Simulation summary

1. CuBSe$_2$ in Pna2$_1$, $\mathrm{V_{Se}}$, site at 0.11 0.14 0.61, multiplicity 4, Wyckoff letter a: r2SCAN with HSE06 band edges (remark: further charges may be stable) ZPL energy for electron capture by the 0 charge state 1.36 eV, lattice relaxation energy for electron capture by the 0 charge state 0.18 eV, ⟨ħω⟩ (e⁻ capture, initial q = 0) 43 meV, lower-bound estimate of the Huang–Rhys parameter S for electron trapping in charge state 0 4.2, classical CC-diagram barrier to nonradiative electron trapping by a defect of charge 0 1.95 eV, PL peak position for radiative electron capture by the 0 charge state 1.18 eV
2. hexagonal yttrium oxysulfide(0001) in P-3m1, outermost layer O, subsurface Y, from the bulk band edges: hybrid DFT (HSE06) E$_{vac}$ − E$_{CBM}$ 1.80 eV
3. α-zinc diphosphide, $\mathrm{C_{P}}$, 8b site (0.01, 0.02, 0.37): r2SCAN with HSE06 band edges number of unpaired electrons in the 0 charge state 1, number of unpaired electrons in the -1 charge state 0.00
4. Zn3BeSe4 in P-43m, Se vacancy: hybrid DFT (HSE06) (2+/0) CTL above the VBM 1.34 eV, (2+/0) CTL below the CBM 1.64 eV, (0/2-) CTL above the VBM 2.67 eV, (0/2-) CTL below the CBM 0.32 eV